Calculated properties

compound, symmetry, system, expt., method, remark, electron effective mass [m_e]
C₁₆H₄₈Ge₄Tl₂P₂, P1̄, -, -, HSE06+D3, -, 0.54
LuScCu₂O₂Se₂, P4mm, -4.5% uniaxial strain along [110], -, DFT (PBEsol), -, 1.02
In₄Al₃P₅As₂, R3m, -, -, DFT (r2SCAN), -, 0.12
C₁₆H₁₀HgN₄S₄, C2, -1.6% biaxial strain in the (001) plane, -, rVV10, doubtful, 0.56
FrK2NbO4, I-42m, +4.5% shear strain between [110] and [001], -, DFT (PBEsol), -, 0.51
Sn₃SiS₄Se₄, P2/m, +0.75% biaxial strain in the (100) plane, -, rev-vdW-DF2, -, 0.34
Zn₄SSe₂Te, R3m, -, -, AK13, -, 0.24
LaOBr (lanthanum oxide bromide), P4/nmm, -, -, rev-vdW-DF2, -, 0.78
Lu₂Ge₂O₅, P3̄m1, on the lattice of Sc2Ge2O5, -, rev-vdW-DF2, doubtful, 0.62
β-iron disilicide, -, -, -, mTASK, doubtful, 5.23
monoclinic magnesium wolframate, -, +1.5% uniaxial strain along [100], -, DFT (PBEsol), -, 2.31
Lu₂NiZnO₆, C2/m, -, -, vdW-DF-cx, -, 1.65
MgMnSe₂, P4̄m2, -1% biaxial strain in the (001) plane, -, TASK, -, 1.66
NaCaInF₆, P3, -, -, DFT (PBEsol), -, 0.56
CuAgSb2S4, Pmn21, -, -, DFT (r2SCAN), -, 0.37
Pb₄ZnSe₃Te₂, R3̄m, -, -, DFT (r2SCAN), doubtful, 0.21
Sr₂AsI, R3̄m, -, -, HISS, -, 0.40
C₈H₁₈P₂O₄, C2/m, -, -, HISS, -, 2.00
Na₂LiSbS₄, I4̄, on the lattice of Na2LiSbSe4, -, TASK, doubtful, 1.23
C6F6, P21/c, -, -, r2SCAN+D3(BJ), -, 0.68
In₄SiS₄, Cc, +2% uniaxial strain along [010], -, DFT (r2SCAN), -, 0.24
BaSbO₃, C2/m, -, -, DFT (PBEsol), doubtful, 0.27
Mg2SnS2Te, P3m1, -, -, DFT (r2SCAN), -, 0.44
Rb2LiAuH6, I4/mmm, +1% uniaxial strain along [100], -, hybrid DFT (HSE06), doubtful, 0.90
Mg₂Cd₅Te₇, R3m, "+2.25% biaxial strain in the (0001) plane, other dimensions held", -, DFT (PBEsol), -, 0.08
C₆H₈S₄, P1, at 4 GPa, -, r2SCAN+D4, -, 2.78
lithium niobate-type magnesium titanium trioxide, -, +0.75% uniaxial strain along [1-100], -, DFT (LDA), "doubtful: the k-points may have missed a band edge, or a crossing of bands", 1.91
C₅H₁₀CdN₄O₄S₂, P2₁2₁2₁, at 6 GPa, -, vdW-DF-cx, -, 3.20
TeO2, Ima2, -, -, DFT (r2SCAN), -, 0.54
Sr₂LuBiO₆, C2/m, -, -, HLE16, -, 0.60
PdS₂Br₆, P1̄, on the lattice of PdSe2Br6, -, r2SCAN+D3(BJ), -, 1.76
hexagonal cadmium(II) telluride, -, +4.5% shear strain between [0001] and [11-20], "unstrained CdTe (zincblende, F-43m): electron mass = 0.11 m_e (300 K)", GLLB-SC, -, 0.08